| Formula | Space group | System | Functional | Remark | Result |
|---|---|---|---|---|---|
| V₂Ta₃C₅(100) surface | C2/m | 17.7 Å thick film | r2SCAN+SOC | - | work function 4.26 eV |
| TiCu₄SiSe₂Te₄ | Cm | - | LDA | doubtful: it includes the strain energy of another functional's geometry | energy of formation -0.06 eV/atom |
| Ru₄VGe₃ | I4/mmm | - | PBEsol+DMFT | - | largest lasting moment of a d shell in the paramagnet 0.855 μB; largest instantaneous moment of a d shell 1.900 μB |
| ZnHgSeTe(112̄0) surface | P3m1 | 10.7 Å thick film | HISS | - | electron affinity 4.08 eV |